Relaxed structures from a DFT study of SiH4 adsorbed on Si-terminated NbSi2(10-12) precovered with 9.1 Cl per nm²

They can include metastable forms and reference structures, such as a clean host or a free molecule. Learned potentials proposed many of the starting structures, and made any amorphous part.

A slab (Cl14H4Nb27Si61), relaxed in rev-vdW-DF2 with the first 45 atoms held:
106
Lattice="14.3393 0 0 -4.658 10.7008 0 0 0 25" pbc="T T F"
Si 10.837 1.617 6
Si 6.56 2.243 6.037
Si -0.275 5.184 6
Si 9.787 5.81 6.037
Si 2.952 8.751 6
Si -1.325 9.377 6.037
Si 13.782 0.504 6.487
Si 2.67 4.071 6.487
Si 5.897 7.638 6.487
Nb 8.364 0.541 6.881
Si 4.105 1.081 6.863
Nb 11.592 4.108 6.881
Si 7.332 4.648 6.863
Nb 0.479 7.674 6.881
Si 10.559 8.215 6.863
Nb 0.284 2.986 7.313
Nb 3.511 6.553 7.313
Nb 6.738 10.12 7.313
Nb 1.702 0.082 7.744
Nb 4.929 3.648 7.744
Nb 8.156 7.215 7.744
Si 9.119 3.031 7.763
Si -1.993 6.598 7.763
Si 1.234 10.165 7.763
Si 12.238 1.901 8.138
Si 1.126 5.468 8.138
Si 4.353 9.035 8.138
Si 6.803 2.023 8.588
Si 2.526 2.649 8.626
Si 10.03 5.59 8.588
Si 5.753 6.216 8.626
Si -1.082 9.157 8.588
Si 8.981 9.783 8.626
Si 9.748 0.911 9.076
Si -1.364 4.478 9.076
Si 1.863 8.045 9.076
Nb 4.331 0.947 9.47
Si 0.071 1.487 9.451
Nb 7.558 4.514 9.47
Si 3.298 5.054 9.451
Nb 10.785 8.081 9.47
Si 6.525 8.621 9.451
Nb 10.589 3.393 9.901
Nb -0.523 6.96 9.901
Nb 2.704 10.526 9.901
Nb 12.004 0.492 10.279
Nb 0.892 4.074 10.31
Si 8.322 6.999 10.316
Nb 4.131 7.597 10.29
Si 5.087 3.438 10.37
Si -2.758 10.622 10.378
Si 8.218 2.282 10.674
Si 11.412 5.845 10.713
Si 0.321 9.425 10.706
Si 12.862 3.115 11.241
Si 5.985 5.967 11.224
Si 1.724 6.656 11.21
Si 9.182 9.55 11.178
Si 4.952 10.215 11.219
Si 2.628 2.422 11.321
Si -2.159 8.512 11.599
Si 5.694 1.299 11.696
Si 9.003 4.935 11.711
Nb 3.546 5.003 11.991
Si -0.756 5.42 12.001
Nb 6.765 8.52 11.976
Nb 0.232 1.357 12.063
Si 10.485 1.826 12.075
Si 2.48 9.024 12.118
Nb 9.825 7.37 12.404
Nb 3.408 0.101 12.644
Nb 6.597 3.716 12.563
Si 12.271 0.252 12.813
Nb 7.965 0.898 12.805
Nb 0.021 7.978 12.818
Si 4.441 7.99 12.845
Nb 11.253 4.398 13.009
Si 4.197 2.787 13.092
Si 7.53 6.391 13.11
Si -3.736 9.882 13.132
Si 1.262 5.05 13.21
Si 8.974 3.154 13.331
Si -2.214 6.807 13.459
Si 1.19 10.205 13.695
Si 12.593 2.306 13.93
Si 0.66 2.989 14.065
Cl 3.992 6.36 14.174
Si 6.19 9.341 14.248
Cl 6.742 2.193 14.716
Cl 9.704 8.714 14.743
Cl -1.424 9.088 14.72
Cl 3.487 1.647 14.806
Cl 6.828 5.328 14.816
Cl 0.989 6.636 14.821
Cl 9.299 0.011 14.898
Cl 9.762 3.818 15.173
Cl -2.07 5.63 15.288
Cl 1.503 9.922 15.765
Cl 12.306 1.557 15.911
Cl 0.882 3.081 16.14
Cl 6.637 8.631 16.135
H 9.101 6.484 16.891
H -3.304 7.702 17.721
Si 10.013 6.671 18.056
H 10.684 5.376 18.364
H 9.217 7.117 19.233

A slab (Cl14H4Nb27Si61), relaxed in rev-vdW-DF2 with the first 45 atoms held:
106
Lattice="14.3393 0 0 -4.658 10.7008 0 0 0 25" pbc="T T F"
Si 10.837 1.617 6
Si 6.56 2.243 6.037
Si -0.275 5.184 6
Si 9.787 5.81 6.037
Si 2.952 8.751 6
Si -1.325 9.377 6.037
Si 13.782 0.504 6.487
Si 2.67 4.071 6.487
Si 5.897 7.638 6.487
Nb 8.364 0.541 6.881
Si 4.105 1.081 6.863
Nb 11.592 4.108 6.881
Si 7.332 4.648 6.863
Nb 0.479 7.674 6.881
Si 10.559 8.215 6.863
Nb 0.284 2.986 7.313
Nb 3.511 6.553 7.313
Nb 6.738 10.12 7.313
Nb 1.702 0.082 7.744
Nb 4.929 3.648 7.744
Nb 8.156 7.215 7.744
Si 9.119 3.031 7.763
Si -1.993 6.598 7.763
Si 1.234 10.165 7.763
Si 12.238 1.901 8.138
Si 1.126 5.468 8.138
Si 4.353 9.035 8.138
Si 6.803 2.023 8.588
Si 2.526 2.649 8.626
Si 10.03 5.59 8.588
Si 5.753 6.216 8.626
Si -1.082 9.157 8.588
Si 8.981 9.783 8.626
Si 9.748 0.911 9.076
Si -1.364 4.478 9.076
Si 1.863 8.045 9.076
Nb 4.331 0.947 9.47
Si 0.071 1.487 9.451
Nb 7.558 4.514 9.47
Si 3.298 5.054 9.451
Nb 10.785 8.081 9.47
Si 6.525 8.621 9.451
Nb 10.589 3.393 9.901
Nb -0.523 6.96 9.901
Nb 2.704 10.526 9.901
Nb 12.005 0.491 10.278
Nb 0.888 4.079 10.305
Si 8.328 7.002 10.321
Nb 4.13 7.596 10.287
Si -2.778 10.592 10.343
Si 5.093 3.449 10.369
Si 8.223 2.281 10.68
Si 11.414 5.846 10.724
Si 0.314 9.422 10.696
Si 12.867 3.13 11.233
Si 5.99 5.97 11.226
Si 1.721 6.652 11.213
Si 9.196 9.552 11.198
Si 4.952 10.219 11.224
Si 2.612 2.455 11.318
Si 5.712 1.326 11.685
Si 8.999 4.935 11.71
Si -2.15 8.494 11.663
Nb 0.225 1.359 12.046
Nb 3.551 5.002 11.992
Si -0.782 5.455 12.021
Nb 6.767 8.521 11.973
Si 10.486 1.827 12.084
Si 2.471 9.03 12.112
Nb 3.403 0.186 12.433
Nb 9.834 7.372 12.424
Nb 6.598 3.724 12.563
Si 12.264 0.232 12.811
Nb 7.953 0.894 12.815
Nb 0.036 7.963 12.837
Si 4.436 7.996 12.834
Nb 11.24 4.403 13.004
Si 4.181 2.765 13.091
Si 7.539 6.395 13.114
Si -3.672 9.906 13.132
Si 1.261 5.011 13.193
Si 8.973 3.15 13.333
Si -2.235 6.848 13.621
Si 1.12 10.197 13.669
Si 12.592 2.289 13.884
Si 0.726 2.932 14.042
Cl 4.017 6.359 14.155
Si 6.176 9.33 14.248
Cl 3.501 1.45 14.739
Cl 6.726 2.2 14.717
Cl 9.68 8.775 14.727
Cl 6.831 5.337 14.816
Cl 1.066 6.586 14.802
Cl 4.608 10.682 14.909
Cl -1.484 8.441 15.002
Cl 9.737 3.85 15.171
Cl -1.924 5.319 15.227
Cl 1.375 9.953 15.756
Cl 12.299 1.62 15.888
Cl 0.951 2.989 16.118
H 4.282 4.025 16.13
Cl 6.634 8.625 16.136
H 3.03 5.709 17.354
Si 4.062 4.641 17.471
H 5.347 5.237 17.939
H 3.612 3.592 18.427

A slab (Cl14H4Nb27Si61), relaxed in rev-vdW-DF2 with the first 45 atoms held:
106
Lattice="14.3393 0 0 -4.658 10.7008 0 0 0 25" pbc="T T F"
Si 10.837 1.617 6
Si 6.56 2.243 6.037
Si -0.275 5.184 6
Si 9.787 5.81 6.037
Si 2.952 8.751 6
Si -1.325 9.377 6.037
Si 13.782 0.504 6.487
Si 2.67 4.071 6.487
Si 5.897 7.638 6.487
Nb 8.364 0.541 6.881
Si 4.105 1.081 6.863
Nb 11.592 4.108 6.881
Si 7.332 4.648 6.863
Nb 0.479 7.674 6.881
Si 10.559 8.215 6.863
Nb 0.284 2.986 7.313
Nb 3.511 6.553 7.313
Nb 6.738 10.12 7.313
Nb 1.702 0.082 7.744
Nb 4.929 3.648 7.744
Nb 8.156 7.215 7.744
Si 9.119 3.031 7.763
Si -1.993 6.598 7.763
Si 1.234 10.165 7.763
Si 12.238 1.901 8.138
Si 1.126 5.468 8.138
Si 4.353 9.035 8.138
Si 6.803 2.023 8.588
Si 2.526 2.649 8.626
Si 10.03 5.59 8.588
Si 5.753 6.216 8.626
Si -1.082 9.157 8.588
Si 8.981 9.783 8.626
Si 9.748 0.911 9.076
Si -1.364 4.478 9.076
Si 1.863 8.045 9.076
Nb 4.331 0.947 9.47
Si 0.071 1.487 9.451
Nb 7.558 4.514 9.47
Si 3.298 5.054 9.451
Nb 10.785 8.081 9.47
Si 6.525 8.621 9.451
Nb 10.589 3.393 9.901
Nb -0.523 6.96 9.901
Nb 2.704 10.526 9.901
Nb 11.996 0.45 10.286
Si 5.094 3.449 10.298
Nb 0.894 4.063 10.292
Si 8.292 6.998 10.322
Nb 4.115 7.626 10.305
Si -2.804 10.582 10.344
Si 8.236 2.273 10.664
Si 11.441 5.857 10.71
Si 0.269 9.415 10.695
Si 5.895 5.994 11.222
Si 1.788 6.666 11.189
Si 4.976 10.216 11.167
Si 2.699 2.439 11.267
Si 12.843 3.072 11.267
Si 9.16 9.547 11.275
Si 5.804 1.292 11.56
Si 8.989 4.855 11.688
Si -2.165 8.516 11.728
Nb 0.31 1.376 12.022
Nb 6.725 8.485 12.04
Si 2.393 9.029 11.98
Si 10.409 1.846 12.12
Si -0.639 5.453 12.114
Nb 3.524 4.972 12.158
Nb 6.654 3.739 12.295
Nb 9.797 7.289 12.44
Nb 3.353 0.221 12.479
Nb 7.927 0.852 12.828
Si 1.117 3.91 12.839
Si 12.376 0.792 12.878
Nb 11.203 4.461 12.911
Nb 0.118 8.014 12.927
Si 4.364 2.638 13.028
Si 7.442 6.233 13.057
Si 4.406 9.071 13.178
Si -3.716 9.884 13.32
Si -2.203 6.754 13.374
Si 0.959 10.48 13.614
Si 9.027 3.069 13.652
Si 4.656 6.869 13.657
Si 1.62 6.059 13.766
H 9.531 7.849 14.171
Cl 7.308 9.794 14.195
Si -0.001 2.355 14.321
Cl 6.766 4.8 14.63
H 10.393 4.79 14.629
Cl 3.724 3.719 14.746
Cl 6.368 1.425 14.922
Cl 12.508 3.414 14.941
Si 9.897 6.301 14.88
Cl 4.362 10.404 14.904
Cl 3.313 0.418 14.972
Cl -1.31 7.659 15.068
Cl 1.384 8.967 15.135
Cl -4.066 9.771 15.423
H 8.684 5.99 15.68
Cl 9.188 2.863 15.774
Cl 4.841 7.017 15.776
Cl 1.58 5.79 15.853
H 10.86 6.742 15.919
Cl 0.796 2.331 16.214

A slab (Cl14H4Nb27Si61), relaxed in rev-vdW-DF2 with the first 45 atoms held:
106
Lattice="14.3393 0 0 -4.658 10.7008 0 0 0 25" pbc="T T F"
Si 10.837 1.617 6
Si 6.56 2.243 6.037
Si -0.275 5.184 6
Si 9.787 5.81 6.037
Si 2.952 8.751 6
Si -1.325 9.377 6.037
Si 13.782 0.504 6.487
Si 2.67 4.071 6.487
Si 5.897 7.638 6.487
Nb 8.364 0.541 6.881
Si 4.105 1.081 6.863
Nb 11.592 4.108 6.881
Si 7.332 4.648 6.863
Nb 0.479 7.674 6.881
Si 10.559 8.215 6.863
Nb 0.284 2.986 7.313
Nb 3.511 6.553 7.313
Nb 6.738 10.12 7.313
Nb 1.702 0.082 7.744
Nb 4.929 3.648 7.744
Nb 8.156 7.215 7.744
Si 9.119 3.031 7.763
Si -1.993 6.598 7.763
Si 1.234 10.165 7.763
Si 12.238 1.901 8.138
Si 1.126 5.468 8.138
Si 4.353 9.035 8.138
Si 6.803 2.023 8.588
Si 2.526 2.649 8.626
Si 10.03 5.59 8.588
Si 5.753 6.216 8.626
Si -1.082 9.157 8.588
Si 8.981 9.783 8.626
Si 9.748 0.911 9.076
Si -1.364 4.478 9.076
Si 1.863 8.045 9.076
Nb 4.331 0.947 9.47
Si 0.071 1.487 9.451
Nb 7.558 4.514 9.47
Si 3.298 5.054 9.451
Nb 10.785 8.081 9.47
Si 6.525 8.621 9.451
Nb 10.589 3.393 9.901
Nb -0.523 6.96 9.901
Nb 2.704 10.526 9.901
Nb 12.005 0.491 10.279
Nb 0.888 4.079 10.304
Si 8.328 7.002 10.321
Nb 4.13 7.595 10.288
Si -2.778 10.592 10.344
Si 5.094 3.449 10.367
Si 8.223 2.281 10.68
Si 11.413 5.846 10.722
Si 0.313 9.423 10.697
Si 12.868 3.13 11.233
Si 5.99 5.97 11.226
Si 1.721 6.653 11.211
Si 9.197 9.552 11.199
Si 4.951 10.218 11.225
Si 2.61 2.456 11.317
Si 5.713 1.325 11.683
Si 8.999 4.935 11.71
Si -2.15 8.495 11.663
Nb 0.226 1.359 12.05
Nb 3.552 5.003 11.99
Si -0.783 5.455 12.018
Nb 6.766 8.52 11.974
Si 10.486 1.826 12.084
Si 2.472 9.029 12.115
Nb 3.402 0.189 12.437
Nb 9.834 7.369 12.422
Nb 6.599 3.724 12.56
Si 12.264 0.232 12.813
Nb 7.952 0.894 12.814
Nb 0.036 7.962 12.835
Si 4.436 7.989 12.838
Nb 11.241 4.402 13.003
Si 4.185 2.767 13.083
Si 7.537 6.393 13.115
Si -3.671 9.906 13.135
Si 1.261 5.018 13.187
Si 8.973 3.15 13.332
Si -2.234 6.845 13.617
Si 1.117 10.198 13.669
Si 12.594 2.291 13.883
Si 0.728 2.942 14.041
Cl 4.016 6.351 14.163
Si 6.18 9.336 14.248
Cl 3.505 1.482 14.745
Cl 6.729 2.2 14.715
Cl 9.675 8.755 14.717
Cl 6.83 5.337 14.824
Cl 1.065 6.588 14.801
Cl 4.606 10.681 14.909
Cl -1.484 8.435 14.995
Cl 9.738 3.849 15.169
Cl -1.925 5.319 15.226
Cl 1.363 9.959 15.759
Cl 12.31 1.632 15.89
Cl 0.954 3.05 16.114
Cl 6.653 8.65 16.138
H -2.873 10.671 16.665
H 9.343 10.247 17.77
Si -3.515 10.193 17.921
H -3.093 8.786 18.178
H 1.568 0.36 19.055

A slab (Cl14H4Nb27Si61), relaxed in rev-vdW-DF2 with the first 45 atoms held:
106
Lattice="14.3393 0 0 -4.658 10.7008 0 0 0 25" pbc="T T F"
Si 10.837 1.617 6
Si 6.56 2.243 6.037
Si -0.275 5.184 6
Si 9.787 5.81 6.037
Si 2.952 8.751 6
Si -1.325 9.377 6.037
Si 13.782 0.504 6.487
Si 2.67 4.071 6.487
Si 5.897 7.638 6.487
Nb 8.364 0.541 6.881
Si 4.105 1.081 6.863
Nb 11.592 4.108 6.881
Si 7.332 4.648 6.863
Nb 0.479 7.674 6.881
Si 10.559 8.215 6.863
Nb 0.284 2.986 7.313
Nb 3.511 6.553 7.313
Nb 6.738 10.12 7.313
Nb 1.702 0.082 7.744
Nb 4.929 3.648 7.744
Nb 8.156 7.215 7.744
Si 9.119 3.031 7.763
Si -1.993 6.598 7.763
Si 1.234 10.165 7.763
Si 12.238 1.901 8.138
Si 1.126 5.468 8.138
Si 4.353 9.035 8.138
Si 6.803 2.023 8.588
Si 2.526 2.649 8.626
Si 10.03 5.59 8.588
Si 5.753 6.216 8.626
Si -1.082 9.157 8.588
Si 8.981 9.783 8.626
Si 9.748 0.911 9.076
Si -1.364 4.478 9.076
Si 1.863 8.045 9.076
Nb 4.331 0.947 9.47
Si 0.071 1.487 9.451
Nb 7.558 4.514 9.47
Si 3.298 5.054 9.451
Nb 10.785 8.081 9.47
Si 6.525 8.621 9.451
Nb 10.589 3.393 9.901
Nb -0.523 6.96 9.901
Nb 2.704 10.526 9.901
Si 5.1 3.457 10.319
Nb 0.899 4.026 10.293
Nb 4.133 7.635 10.306
Nb 12.007 0.489 10.354
Si 8.311 7.045 10.358
Si -2.795 10.573 10.367
Si 8.202 2.269 10.711
Si 11.435 5.881 10.685
Si 0.321 9.419 10.678
Si 12.853 3.072 11.235
Si 5.99 6.016 11.241
Si 1.739 6.663 11.22
Si 9.195 9.572 11.225
Si 4.952 10.225 11.242
Si 2.764 2.408 11.252
Si 8.957 4.917 11.595
Si -2.213 8.483 11.703
Si 5.704 1.402 11.75
Nb 0.341 1.359 11.965
Si 10.361 1.887 12.044
Nb 3.536 4.948 12.01
Nb 6.73 8.503 11.989
Si -0.804 5.51 12.121
Si 2.583 8.94 12.084
Nb 6.612 3.785 12.407
Nb 9.825 7.317 12.531
Nb 3.314 0.142 12.571
Nb 11.172 4.439 12.805
Si 1.169 4.566 12.838
Nb 0.07 8.033 12.813
Si 4.409 7.375 12.872
Si 12.411 0.795 12.993
Nb 8.047 0.879 12.985
Si 4.309 2.909 13.27
Si 7.409 6.357 13.324
Si 1.075 10.306 13.309
Si -3.847 9.907 13.418
Si 8.919 3.356 13.562
Si -2.114 6.699 13.729
Si 4.521 9.425 13.911
H 9.732 8.455 13.984
Cl 0.528 2.858 14.185
Si 12.342 2.741 14.285
Si 2.97 5.823 14.284
Cl 7.198 9.77 14.257
Si 9.706 5.732 14.591
Cl 3.319 1.693 14.739
H 8.533 4.583 14.714
H 10.959 4.59 14.659
Cl -1.181 9.291 14.686
Cl 5.938 3.521 14.875
Cl 1.412 7.214 14.918
Cl 6.477 0.305 15.152
Cl 9.182 1.902 15.22
Cl 6.719 6.595 15.337
Cl -4.1 10.382 15.51
Cl -1.707 6.42 15.805
Cl 4.5 9.075 15.986
H 9.777 5.99 16.056
Cl 3.412 5.212 16.199
Cl 12.421 2.47 16.348

A slab (Cl14H4Nb27Si61), relaxed in rev-vdW-DF2 with the first 45 atoms held:
106
Lattice="14.3393 0 0 -4.658 10.7008 0 0 0 25" pbc="T T F"
Si 10.837 1.617 6
Si 6.56 2.243 6.037
Si -0.275 5.184 6
Si 9.787 5.81 6.037
Si 2.952 8.751 6
Si -1.325 9.377 6.037
Si 13.782 0.504 6.487
Si 2.67 4.071 6.487
Si 5.897 7.638 6.487
Nb 8.364 0.541 6.881
Si 4.105 1.081 6.863
Nb 11.592 4.108 6.881
Si 7.332 4.648 6.863
Nb 0.479 7.674 6.881
Si 10.559 8.215 6.863
Nb 0.284 2.986 7.313
Nb 3.511 6.553 7.313
Nb 6.738 10.12 7.313
Nb 1.702 0.082 7.744
Nb 4.929 3.648 7.744
Nb 8.156 7.215 7.744
Si 9.119 3.031 7.763
Si -1.993 6.598 7.763
Si 1.234 10.165 7.763
Si 12.238 1.901 8.138
Si 1.126 5.468 8.138
Si 4.353 9.035 8.138
Si 6.803 2.023 8.588
Si 2.526 2.649 8.626
Si 10.03 5.59 8.588
Si 5.754 6.216 8.626
Si -1.082 9.157 8.588
Si 8.981 9.783 8.626
Si 9.748 0.911 9.076
Si -1.364 4.478 9.076
Si 1.863 8.045 9.076
Nb 4.331 0.947 9.47
Si 0.071 1.487 9.451
Nb 7.558 4.514 9.47
Si 3.298 5.054 9.451
Nb 10.785 8.081 9.47
Si 6.526 8.621 9.451
Nb 10.59 3.393 9.901
Nb -0.523 6.96 9.901
Nb 2.704 10.526 9.901
Nb 12.005 0.491 10.278
Nb 0.888 4.079 10.304
Si 8.328 7.002 10.322
Nb 4.13 7.595 10.288
Si -2.778 10.592 10.343
Si 5.094 3.449 10.368
Si 8.224 2.281 10.678
Si 11.412 5.847 10.724
Si 0.313 9.422 10.697
Si 12.867 3.131 11.233
Si 5.991 5.97 11.228
Si 1.72 6.652 11.212
Si 9.197 9.553 11.198
Si 4.952 10.216 11.224
Si 2.611 2.457 11.316
Si 5.714 1.325 11.682
Si 9 4.937 11.712
Si -2.151 8.495 11.663
Nb 0.226 1.361 12.044
Nb 3.552 5.003 11.991
Si -0.784 5.456 12.02
Nb 6.767 8.52 11.975
Si 10.487 1.825 12.082
Si 2.473 9.028 12.114
Nb 3.404 0.188 12.434
Nb 9.833 7.373 12.426
Nb 6.599 3.723 12.561
Si 12.265 0.232 12.811
Nb 7.954 0.892 12.812
Nb 0.035 7.963 12.837
Si 4.436 7.988 12.838
Nb 11.241 4.401 13.005
Si 4.185 2.764 13.085
Si 7.539 6.394 13.121
Si -3.668 9.912 13.129
Si 1.26 5.014 13.189
Si 8.975 3.147 13.329
Si -2.237 6.849 13.622
Si 1.12 10.197 13.668
Si 12.595 2.288 13.885
Si 0.727 2.936 14.039
Cl 4.016 6.35 14.164
Si 6.18 9.334 14.248
Cl 3.511 1.467 14.745
Cl 6.731 2.197 14.714
Cl 9.683 8.791 14.722
Cl 6.83 5.33 14.823
Cl 1.063 6.585 14.802
Cl 4.609 10.683 14.908
Cl -1.483 8.44 15.002
Cl 9.742 3.829 15.168
Cl -1.925 5.317 15.23
Cl 1.375 9.952 15.755
Cl 12.312 1.623 15.891
Cl 0.966 3.007 16.11
Cl 6.65 8.643 16.137
H 9.241 6.492 16.764
H -3.111 7.544 17.688
Si 10.099 6.617 17.977
H 10.629 5.273 18.343
H 9.281 7.158 19.098

A slab (Cl14Nb27Si60), relaxed in rev-vdW-DF2 with the first 45 atoms held:
101
Lattice="14.3393 0 0 -4.658 10.7008 0 0 0 25" pbc="T T F"
Si 10.837 1.617 6
Si 6.56 2.243 6.037
Si -0.275 5.184 6
Si 9.787 5.81 6.037
Si 2.952 8.751 6
Si -1.325 9.377 6.037
Si 13.782 0.504 6.487
Si 2.67 4.071 6.487
Si 5.897 7.638 6.487
Nb 8.364 0.541 6.881
Si 4.105 1.081 6.863
Nb 11.592 4.108 6.881
Si 7.332 4.648 6.863
Nb 0.479 7.674 6.881
Si 10.559 8.215 6.863
Nb 0.284 2.986 7.313
Nb 3.511 6.553 7.313
Nb 6.738 10.12 7.313
Nb 1.702 0.082 7.744
Nb 4.929 3.648 7.744
Nb 8.156 7.215 7.744
Si 9.119 3.031 7.763
Si -1.993 6.598 7.763
Si 1.234 10.165 7.763
Si 12.238 1.901 8.138
Si 1.126 5.468 8.138
Si 4.353 9.035 8.138
Si 6.803 2.023 8.588
Si 2.526 2.649 8.626
Si 10.03 5.59 8.588
Si 5.753 6.216 8.626
Si -1.082 9.157 8.588
Si 8.981 9.783 8.626
Si 9.748 0.911 9.076
Si -1.364 4.478 9.076
Si 1.863 8.045 9.076
Nb 4.331 0.947 9.47
Si 0.071 1.487 9.451
Nb 7.558 4.514 9.47
Si 3.298 5.054 9.451
Nb 10.785 8.081 9.47
Si 6.525 8.621 9.451
Nb 10.589 3.393 9.901
Nb -0.523 6.96 9.901
Nb 2.704 10.526 9.901
Nb 12.005 0.491 10.278
Nb 0.888 4.079 10.305
Si 8.328 7.001 10.322
Nb 4.13 7.595 10.288
Si -2.779 10.592 10.343
Si 5.094 3.449 10.367
Si 8.224 2.281 10.679
Si 11.413 5.847 10.723
Si 0.314 9.422 10.697
Si 12.867 3.13 11.233
Si 5.99 5.97 11.226
Si 1.721 6.652 11.212
Si 9.196 9.552 11.199
Si 4.952 10.217 11.225
Si 2.61 2.455 11.315
Si 5.714 1.325 11.682
Si 8.999 4.936 11.711
Si -2.15 8.495 11.663
Nb 0.225 1.359 12.047
Nb 3.551 5.003 11.991
Si -0.784 5.456 12.019
Nb 6.766 8.52 11.974
Si 10.486 1.826 12.084
Si 2.473 9.028 12.115
Nb 3.403 0.188 12.434
Nb 9.833 7.372 12.425
Nb 6.599 3.724 12.56
Si 12.264 0.231 12.811
Nb 7.953 0.894 12.812
Nb 0.035 7.963 12.835
Si 4.436 7.985 12.837
Nb 11.241 4.403 13.004
Si 4.185 2.764 13.082
Si 7.538 6.393 13.116
Si -3.67 9.908 13.132
Si 1.259 5.012 13.188
Si 8.974 3.15 13.332
Si -2.235 6.849 13.621
Si 1.118 10.198 13.666
Si 12.592 2.289 13.884
Si 0.723 2.936 14.04
Cl 4.015 6.348 14.164
Si 6.176 9.334 14.247
Cl 3.509 1.47 14.744
Cl 6.73 2.199 14.713
Cl 9.681 8.776 14.726
Cl 6.829 5.334 14.821
Cl 1.063 6.585 14.799
Cl 4.606 10.681 14.907
Cl -1.484 8.44 15.002
Cl 9.738 3.849 15.169
Cl -1.925 5.319 15.226
Cl 1.373 9.954 15.752
Cl 12.305 1.623 15.889
Cl 0.961 3.006 16.111
Cl 6.646 8.642 16.135
